DFT results

Ba2CdAs2 (Cmc21, no. 36) / r²SCAN+rVV10 / average Bader charge of Ba: 1.30 e / average Bader charge of Cd: 0.29 e / average Bader charge of As: -1.45 e